First-principles data

Si(110) surface with all other sites capped by H, band of the bend of SiH bonded to Ge (mixed with the bend of H bonded to two Si; one mode per cell) at the reacting site after the step SiH2Cl* → SiH* + HCl(g) (at two bonded surface atoms (Ge-SiH2Cl and Ge-H)), simulation cell of 1.3 nm² | PBEsol (remark: not checked against measurements; the product may have lower forms) | infrared intensity (per cell, field normal to the surface) 1.8 km/mol
reaction Ru(CH2CHCHCH2)(PhEt)(g) + 6 N2H4(g) → Ru(s) + 12 HCN(g) + 14 H2(g), PhEt: ethylbenzene | RPBE//rev-vdW-DF2 (remark: this method missed its lab check, putting depositions too far uphill) | electronic reaction energy 11.71 eV | reaction free energy with each gas at 1 bar (200 °C) -4.88 eV | reaction free energy with each gas at 1 bar (300 °C) -7.54 eV | reaction free energy with each gas at 1 bar (400 °C) -10.24 eV
ZrO2:Ga (12.5 cat%) in the monoclinic P21/c phase with compensating V_O on 3.12% of sites, lattice-matched to the polar phase's (001) plane under -2% biaxial strain, own minimum-energy orientation, cation disorder from a single Zr28Ga4O62 SQS | r2SCAN+rVV10 | mean Bader charge of O -1.33 e
m-HfO2, complex formed by Lu on the Hf site and Ti on the Hf site (Lu_Hf–Ti_Hf), charge +2, spin 3/2, about C1 symmetry, nucleus: Ti with 7 O at 1.83 to 2.21 Å, part of the defect, 2.12 Å from the atom with the most spin | PBEsol on HSE06 geometries (remark: transition-metal guests' couplings missed their lab check; the orbital term is left out, and may be large) | axial ⁴⁷Ti hyperfine coupling b (A∥ = a + 2b) -0.02 MHz
reaction MoHCp(CO)3* + O* → MoH(CO)3* + cyclo[CH(O)CHCHCHCH]* on Mo(110) precovered with 11.4 O per nm², A = 1.75 nm² | harmonic transition-state theory on r2SCAN+rVV10//rev-vdW-DF2 (remark: the same calculation in rev-vdW-DF2 missed its lab check on clean surfaces' barriers; a bond is so stretched that an adsorbate may be little more than its pieces; it may split as it lands; the layer rearranges into a lower form than its reference; the layer has a lower arrangement that the search missed; the barrier may be far too high, as the path may not begin at the reactant's lowest pose; only an estimate, as no saddle converged; may be too fast, as any rise to the separated fragments isn't counted) | log10 of the forward rate constant in s⁻¹ (200 °C, per site at unit coverages) -26.2 | log10 of the forward rate constant in s⁻¹ (300 °C, per site at unit coverages) -19.0 | log10 of the forward rate constant in s⁻¹ (400 °C, per site at unit coverages) -14.0
Si(110):Cl, neutral S atom on Si's site, surface supercell of 1.25 nm² | r2SCAN+rVV10 (remark: includes the strain of a crowded layer) | mean length of the S atom's bonds to the host (in the second atomic layer) 2.30 Å | mean length of the S atom's bonds to the host (in the fourth atomic layer) 2.48 Å | mean length of the S atom's bonds to the host (in the top atomic layer, without that site's Cl) 2.28 Å
interstitial H near the interface of pseudomorphic Si on Si0.75Ge0.25(001), 6.8 Å into the Si from interface 1, bonded to 2 Si at charge +1, bonded to 1 Si at charge -1 | HSE06 (remark: one site in one model; this method missed its lab check) | isotropic Si-29 hyperfine coupling of the atom with the most spin (charge state 0) -115.0 MHz
3C-SiC (F-43m), Ni on the Si site (Ni_Si), 3C polytype, charge +1, spin 1/2, about C3v symmetry, nucleus: Ni with 4 C at 1.92 to 1.93 Å, part of the defect and with the most spin | r2SCAN on HSE06 geometries | net spin on the atom (in its Voronoi cell) 0.494 electrons
the reaction SiH2I2* → SiHI2* + H* on Si-terminated Mo3Si(110) precovered with 8.9 Si per nm², 1.35 nm² cell | harmonic transition-state theory on rev-vdW-DF2 (remark: this method missed its lab check on clean surfaces' barriers; DFT didn't follow the whole path) | log10 of the forward rate constant in s⁻¹ (200 °C) 10.3 | log10 of the forward rate constant in s⁻¹ (300 °C) 10.6 | log10 of the forward rate constant in s⁻¹ (400 °C) 10.8 | log10 of the reaction probability per collision from the gas (300 °C) -0.9
h-BN, B vacancy (V_B), total magnetic moment 2 μB for q = -1 and 1 μB for q = -2 | r2SCAN (remark: other motions may carry the capture; one vibration describes it poorly; the carrier changes its orbital on the way; such barriers missed their lab check, and real ones can be far lower) | Marcus capture barrier (electron capture at charge -1) 0.03 eV
macedonite (PbTiO3), K on the Pb site (K_Pb) | DD-RSH-CAM (remark: a charge may not be stable; a further charge may be stable; this method missed its lab check) | highest stable charge 1 e | lowest stable charge -1 e
Al2 As1 Sb1 (P-4m2), Ru in an interstitial position (Ru_i), ordered alloy | DD-RSH-CAM (remark: a lower state may be missing; a charge may not be stable; this method missed its lab check) | highest stable charge 2 e